First-principles data

pyrochlore Y$_2$Hf$_2$O$_7$ [Fd$\bar{3}$m] / r2SCAN / high-frequency edge of the phonon DOS 806 cm⁻¹ / first moment of the normalized phonon density of states 324 cm⁻¹ / Debye temperature from the mean phonon frequency 622 K / width of the largest phonon bandgap 80 cm⁻¹ / energy of zero-point lattice vibrations 60.3 meV per atom / specific heat capacity at constant volume c$_V$ (T = 298 K) 0.336 J/(g K)
Bi2MnS4 [Fd-3m] / r2SCAN+rVV10 / high-frequency edge of the phonon DOS 313 cm⁻¹ / first moment of the normalized phonon density of states 160 cm⁻¹ / Debye temperature from the mean phonon frequency 306 K / width of the largest phonon bandgap 28 cm⁻¹ / energy of zero-point lattice vibrations 29.7 meV per atom / specific heat capacity at constant volume c$_V$ (T = 298 K) 0.273 J/(g K)
Ba$_2$ZnPN [P2$_1$/m] / r2SCAN+rVV10 / high-frequency edge of the phonon DOS 595 cm⁻¹ / highest LO phonon frequency at Γ 595 cm⁻¹ / first moment of the normalized phonon density of states 179 cm⁻¹ / Debye temperature from the mean phonon frequency 344 K / width of the largest phonon bandgap 170 cm⁻¹ / energy of zero-point lattice vibrations 33.4 meV per atom
ZnMnFe$_4$O$_8$ [F$\bar{4}$3m] / r2SCAN+U / high-frequency edge of the phonon DOS 648 cm⁻¹ / first moment of the normalized phonon density of states 348 cm⁻¹ / Debye temperature from the mean phonon frequency 668 K / width of the largest phonon bandgap 13 cm⁻¹ / energy of zero-point lattice vibrations 64.8 meV per atom / specific heat capacity at constant volume c$_V$ (T = 298 K) 0.576 J/(g K)
GeO$_2$ [I$\bar{4}$m2] / r2SCAN / high-frequency edge of the phonon DOS 969 cm⁻¹ / highest LO phonon frequency at Γ 968 cm⁻¹ / first moment of the normalized phonon density of states 428 cm⁻¹ / Debye temperature from the mean phonon frequency 821 K / width of the largest phonon bandgap 231 cm⁻¹ / energy of zero-point lattice vibrations 79.6 meV per atom [observed: GeO2 (amorphous): Debye temperature = 309 K (low-temperature limit)]
KAlSiO$_4$ [P31c] / r2SCAN / high-frequency edge of the phonon DOS 1130 cm⁻¹ / highest LO phonon frequency at Γ 1130 cm⁻¹ / first moment of the normalized phonon density of states 457 cm⁻¹ / Debye temperature from the mean phonon frequency 877 K / width of the largest phonon bandgap 210 cm⁻¹ / energy of zero-point lattice vibrations 85.0 meV per atom
monoclinic wolframite-type CuWO$_4$ / r2SCAN / high-frequency edge of the phonon DOS 935 cm⁻¹ / highest LO phonon frequency at Γ 935 cm⁻¹ / first moment of the normalized phonon density of states 383 cm⁻¹ / Debye temperature from the mean phonon frequency 734 K / width of the largest phonon bandgap 46 cm⁻¹ / energy of zero-point lattice vibrations 71.2 meV per atom
Co$_3$Cr$_4$(PO$_4$)$_6$ [P$\bar{1}$] / r2SCAN+U / high-frequency edge of the phonon DOS 1262 cm⁻¹ / highest LO phonon frequency at Γ 1259 cm⁻¹ / first moment of the normalized phonon density of states 501 cm⁻¹ / Debye temperature from the mean phonon frequency 962 K / width of the largest phonon bandgap 235 cm⁻¹ / energy of zero-point lattice vibrations 93.2 meV per atom
SrGa$_2$Se$_4$ [Cccm] / r2SCAN+rVV10 / high-frequency edge of the phonon DOS 294 cm⁻¹ / first moment of the normalized phonon density of states 148 cm⁻¹ / Debye temperature from the mean phonon frequency 283 K / width of the largest phonon bandgap 11 cm⁻¹ / energy of zero-point lattice vibrations 27.5 meV per atom / specific heat capacity at constant volume c$_V$ (T = 298 K) 0.305 J/(g K)
Ba$_2$WMoO$_8$ [I$\bar{4}$] / r2SCAN / high-frequency edge of the phonon DOS 940 cm⁻¹ / first moment of the normalized phonon density of states 341 cm⁻¹ / Debye temperature from the mean phonon frequency 655 K / width of the largest phonon bandgap 410 cm⁻¹ / energy of zero-point lattice vibrations 63.5 meV per atom / specific heat capacity at constant volume c$_V$ (T = 298 K) 0.339 J/(g K)
ordered W$_{0.5}$Mo$_{0.5}$Se$_2$ [P$\bar{3}$m1] / r2SCAN+rVV10 / high-frequency edge of the phonon DOS 355 cm⁻¹ / first moment of the normalized phonon density of states 197 cm⁻¹ / Debye temperature from the mean phonon frequency 379 K / width of the largest phonon bandgap 0 cm⁻¹ / energy of zero-point lattice vibrations 36.7 meV per atom / specific heat capacity at constant volume c$_V$ (T = 298 K) 0.231 J/(g K)
BaAg$_2$GeTe$_3$Se [P1] / r2SCAN+rVV10 (remark: may be too low, without LO-TO splitting) / high-frequency edge of the phonon DOS 266 cm⁻¹